Simulation summary

Sr2Sb2O7 [Imma]; DD-r2SCANH with spin-orbit coupling; calculated E_gap: 4.67 eV; vs experiment: band gap 4.0 eV (weberite)